wurtzite AlN in P6<sub>3</sub>mc, hexagonal, antimony dopant on an aluminum site (SbAl), in the growth that favours it most, with chemical potentials relative to the elements of 0 eV for Sb and -2.23 eV for Al
functional: r2SCAN with HSE06 band edges
remark: not checked against measurements
energy of formation for net charge +1 with the electron chemical potential at the VBM: 1.89 eV
energy of formation for net charge 0 with the electron chemical potential at the VBM: 5.23 eV
energy of formation for net charge -1 with the electron chemical potential at the VBM: 10.03 eV
energy of formation for net charge -2 with the electron chemical potential at the VBM: 15.01 eV
energy of formation for net charge -3 with the electron chemical potential at the VBM: 20.73 eV

B4C in Cm, interstitial Ta, in the growth that favours it most, with chemical potentials relative to the elements of -2.03 eV for Ta
functional: r2SCAN with HSE06 band edges
remark: a lower state may be missing; an unsure finite-size correction; not checked against measurements
energy of formation for net charge +4 with the electron chemical potential at the VBM: 5.95 eV
energy of formation for net charge +3 with the electron chemical potential at the VBM: 5.50 eV
energy of formation for net charge -4 with the electron chemical potential at the VBM: 23.12 eV

diamond (C), substitutional indium atom (InC), in the growth that favours it most, with chemical potentials relative to the elements of 0 eV for In and 0.12 eV for C
functional: r2SCAN with HSE06 band edges
remark: not converged with the cell's size; an unsure finite-size correction; not checked against measurements
energy of formation for net charge +2 with the electron chemical potential at the VBM: 14.30 eV

4H-SiC in P6<sub>3</sub>mc, hexagonal, molybdenum interstitial defect (Mo<sub>i</sub>), in the growth that favours it most, with chemical potentials relative to the elements of -0.3 eV for Mo
functional: r2SCAN with HSE06 band edges
remark: a lower state may be missing; the defect may not keep this charge in a larger cell; not checked against measurements
energy of formation for net charge -1 with the electron chemical potential at the VBM: 12.51 eV

ZrO<sub>2</sub> in P4<sub>2</sub>/nmc, tetragonal, cobalt interstitial defect (Co<sub>i</sub>), with the pure elements as reservoirs
functional: hybrid DFT (HSE06)
remark: a lower state may be missing; an unsure finite-size correction; a hybrid suits this metal reservoir poorly; not checked against measurements
energy of formation for net charge +7 with the electron chemical potential at the VBM: -12.16 eV

GeSi3 in P-4m2, Hf on Ge's site, an ordered alloy, in the growth that favours it most, with chemical potentials relative to the elements of -1.72 eV for Hf and 0 eV for Ge
functional: r2SCAN with HSE06 band edges
remark: the defect may not keep this charge in a larger cell; not checked against measurements
energy of formation for net charge -1 with the electron chemical potential at the VBM: 5.69 eV

diamond cubic Si in Fd-3m, interstitial Fe, in the growth that favours it most, with chemical potentials relative to the elements of -0.84 eV for Fe
functional: r2SCAN with HSE06 band edges
remark: a lower state may be missing
energy of formation for net charge +1 with the electron chemical potential at the VBM: 1.96 eV
energy of formation for net charge 0 with the electron chemical potential at the VBM: 2.37 eV
formation energy (E<sub>F</sub> = E<sub>g</sub>/2): 2.37 eV

cristobalite-like GeSe<sub>2</sub> in I-42d, tetragonal, titanium dopant on a germanium site (TiGe), in the growth that favours it most, with chemical potentials relative to the elements of -3.93 eV for Ti and -0.9 eV for Ge
functional: r2SCAN+rVV10 with HSE06 band edges
remark: not checked against measurements
energy of formation for net charge +2 with the electron chemical potential at the VBM: 1.79 eV
energy of formation for net charge 0 with the electron chemical potential at the VBM: 1.03 eV
energy of formation for net charge -1 with the electron chemical potential at the VBM: 2.70 eV
energy of formation for net charge -2 with the electron chemical potential at the VBM: 4.58 eV
formation energy (E<sub>F</sub> = E<sub>g</sub>/2): 1.03 eV

FeSi-type RuSi in P2<sub>1</sub>3, cubic, arsenic dopant on a silicon site (AsSi), in the growth that favours it most, with chemical potentials relative to the elements of -0.67 eV for As and -1.32 eV for Si
functional: r2SCAN with HSE06 band edges + a hydrogenic model with r2SCAN's band mass
remark: an unsure finite-size correction; not checked against measurements
energy of formation for net charge 0 with the electron chemical potential at the VBM: 1.01 eV

zinc blende GeSi, yttrium dopant on a silicon site (YSi), with the pure elements as reservoirs
functional: hybrid DFT (HSE06)
remark: not converged with the cell's size; a hybrid suits this metal reservoir poorly; not checked against measurements
energy of formation for net charge +1 with the electron chemical potential at the VBM: 1.71 eV
energy of formation for net charge 0 with the electron chemical potential at the VBM: 1.97 eV

sinoite (Si<sub>2</sub>ON<sub>2</sub>), arsenic dopant on a silicon site (AsSi), in the growth that favours it most, with chemical potentials relative to the elements of 0 eV for As and -1.69 eV for Si
functional: r2SCAN with HSE06 band edges
remark: not checked against measurements
energy of formation for net charge +1 with the electron chemical potential at the VBM: 1.06 eV
energy of formation for net charge 0 with the electron chemical potential at the VBM: 4.78 eV
energy of formation for net charge -1 with the electron chemical potential at the VBM: 8.32 eV
energy of formation for net charge -2 with the electron chemical potential at the VBM: 14.24 eV
formation energy (E<sub>F</sub> = E<sub>g</sub>/2): 4.37 eV

α-Si<sub>3</sub>N<sub>4</sub>, iron dopant on a silicon site (FeSi), on the 6c site with 4 N neighbours at a mean 1.74 Å, in the growth that favours it most, with chemical potentials relative to the elements of 0 eV for Fe and -1.6 eV for Si
functional: r2SCAN with HSE06 band edges
remark: not converged with the cell's size; not checked against measurements
energy of formation for net charge +2 with the electron chemical potential at the VBM: 2.44 eV